Simulation summary

PBEsol on r2SCAN geometries run on RuAl [No. 221], K_Ru (remark: not checked against measurements; may not be converged with the cell's size) finished: heat of solution of potassium (references: bulk K and bulk Ru) = 5.43 eV
r2SCAN molecular dynamics run on β-Si3N4(0001) with 6.0 NH2 and 6.0 NH per nm², then modified (NH2 replaced by Br: 0.7 per nm²), recoil ejection of SiBr from the surface, COM kick to SiBr along the outward normal, 3 Si-N bonds to slab, group's Si at depth 2.30 Å from topmost atom, A_cell = 1.50 nm², T = 0 K (remark: not checked against measurements; a weaker kick already tears the group apart; the threshold for a recoil of one of its atoms alone could be quite different) finished: threshold recoil energy (at which the Si leaves as Si) = 62.5 eV
GGA-PBEsol run on Zn_4 adsorbed on pristine β-Mo₂N(001), lowest-lying isomer found, unreacted with the support (remark: the same calculation in r2SCAN+rVV10 missed its lab check; a much lower form may have been missed; the heaped form may be barely stable, or a saddle) finished: E_b/n relative to isolated adatoms (positive = attractive) = 0.06 eV, adatom detachment energy (one atom, final state an isolated adatom) = 0.36 eV, energy per metal atom referenced to the bulk phase of the metal = -0.26 eV, E_bind per atom, free-atom reference (positive = stable) = 1.84 eV, fragmentation energy, N → 2 + 2 atoms, both fragments adsorbed = 1.28 eV
G0W0@ωB97X-D3(BJ)//ωB97X-D3(BJ) run on gaseous AlH2(NiPr2), name: (diisopropylamido)dihydridoaluminium (remark: not checked against measurements) finished: binding energy of the occupied level numbered 2 from the HOMO, degenerate sets counted once = 10.8 eV, binding energy of the occupied level numbered 3 from the HOMO, degenerate sets counted once = 11.2 eV, binding energy of the occupied level numbered 4 from the HOMO, degenerate sets counted once = 11.8 eV, binding energy of the occupied level numbered 5 from the HOMO, degenerate sets counted once = 12.1 eV, binding energy of the occupied level numbered 6 from the HOMO, degenerate sets counted once = 12.7 eV, binding energy of the occupied level numbered 7 from the HOMO, degenerate sets counted once = 13.7 eV
LAK on r2SCAN geometries run on indium gallium oxide (amorphous, 2 In per 1 Ga), In atom (bonded to 5 O; 3.90 Å from the defect) at an O vacancy holding one H (charge -1; as H on metal; the missing O was bonded to 2 In and 2 Ga; nearest metals In at 1.9 Å, Ga at 2.1 Å, In at 2.2 Å, Ga at 2.3 Å and Ga at 3.4 Å) (remark: such values missed their lab check, which had only other elements; a learned potential made the glass; it may ionize in a larger cell; metals trap two of the electrons, and in HSE06 such forms are almost never as stable as charge +1; includes a lasting rearrangement of the glass) finished: nuclear quadrupole interaction constant C_Q(¹¹⁵In) = -321 MHz
r2SCAN+rVV10 run on bare Ir(111), gain peak (mostly the rock of CH3 bonded to N; the lower in wavenumber of 2 such) in the infrared difference spectrum (after less before, reacting groups only, field normal to the surface, 20 cm-1 line width) of the step Ti(NMe2)4 → Ti(NMe2)3* + NMe2*, 1.0 nm² cell (remark: not checked against measurements; the product may have lower forms) finished: IR intensity increase ΔI per cell, as one line of the same peak height = 1.2 km/mol
optB88-vdW//rev-vdW-DF2 run on single Cl atom on the (110) facet of CoAl terminated by both Al and Co, precovered with 7.7 Cl per square nanometre, lateral cell area: 0.91 nm² (remark: the same calculation in rev-vdW-DF2 missed its lab check on clean surfaces) finished: adsorption energy ΔE_ads (exothermic negative) = -3.19 eV, shift in adsorption energy vs. the clean surface (positive if weaker) = 0.56 eV
r2SCAN+rVV10//rev-vdW-DF2 run on reaction Cu(cyclo[CCHCHCHCH])(P(CH3)3)* → Cu(P(CH3)3)* + cyclo[CCHCHCHCH]* on Al/Cu-terminated η2-CuAl(001) (axes b < c < a) (remark: the same calculation in rev-vdW-DF2 missed its lab check) finished: activation energy from the adsorbed reactant = 0.72 eV
RPBE run on TiSi [No. 62], Oᵢ-V_Ti complex (remark: not checked against measurements) finished: ΔE_f relative to the most stable O site (Ti-rich limit set by E_f = 0 for a native defect) = 5.19 eV, ΔE_f relative to the most stable O site (Si-rich limit set by E_f = 0 for a native defect) = 0.00 eV, ΔE_f relative to the most stable O site (midpoint chemical potentials) = 1.99 eV
optB88-vdW//rev-vdW-DF2 run on reaction SiH3CH3* → CH3* + SiH3* on Co/Si-terminated CoSi(100) precovered with 6.8 CH3 per nm², lateral cell area: 1.17 nm² (remark: the same calculation in rev-vdW-DF2 missed its lab check on clean surfaces' barriers; the layer rearranges into a higher form than its reference, and a lower one may exist; the clean surface was searched harder than the layer; the clean surface's value is doubtful) finished: E_TS(covered) − E_TS(clean), both relative to the gas phase = 1.22 eV
DD-r2SCAN run on zinc-blende InP [No. 216], Hg_In, charge-state-specific ground-state geometry finished: relaxation volume at charge -1, Fermi level at the top of the valence band = -0.9 Å³, Ω_rel for q = -1 with E_F at the conduction-band minimum = -15.0 Å³, formation energy shift per percent of tensile biaxial (001) strain, q = -1, at E_F = E_V = 4 meV/%, formation energy strain slope, uniaxial tension ∥ [110], q = -1, E_F − E_VBM = 0 = 2 meV/%
PBEsol on rescaled r2SCAN geometries run on NbP [No. 109], suspended (112)-oriented film, 0.66 nm in thickness,, 6 atomic layers thick, inequivalent surfaces, Nb-terminated top covered by an ordered nitrogen overlayer at 3.4 atoms nm⁻² (remark: functionals differ widely on its moments) finished: density of states at the Fermi energy per conductor atom = 0.627 states/(eV atom)
r2SCAN with half a core hole run on indium gallium oxide (amorphous, 3 In per 1 Ga), O atom (neighbours Ga at 1.90 Å (which has 4 O), In at 2.08 Å (7 O), In at 2.16 Å (6 O), In at 2.39 Å (6 O)), non-defective cell, melt-quench realization 8, spectrum broadened by 1 eV, photon energies calibrated using the experimental ZnO peak (remark: not checked against measurements; a learned potential made the glass) finished: O K-edge absorption cross section at the 1st of 2 peaks = 1.19 Mb, X-ray absorption cross-section σ at the 2nd of 2 O K-edge peaks = 1.06 Mb
optB86b-vdW on r2SCAN geometries run on RhSi [No. 62], Ta_Rh (remark: not checked against measurements; may not be converged with the cell's size) finished: heat of solution of tantalum (references: bulk Ta and bulk Rh) = 1.90 eV
B3LYP-D4/C-PCM run on HF₂⁻ attack on the Si-O bond of the cluster Si(OH)₃-OC(O)CH₃ representing deposited SiO₂, aqueous phase, explicit solvation by 3 further H2O, 1 mol dm⁻³ etchant, by an associative mechanism (remark: this method missed its lab check) finished: rise in G at 25 °C evaluated between the same two points as the ωB97M-V barrier = 35.1 kJ mol⁻¹
PBEsol on HSE06 geometries run on monoclinic HfO₂ [No. 14], Sr_Hf, charge -1, spin 1/2, about C1 symmetry, nucleus: Hf with 7 O at 2.04 to 2.21 Å, 3.09 Å from the atom with the most spin (remark: this charge is never the stable one) finished: net unpaired spin inside the atomic Voronoi polyhedron = -0.003 electrons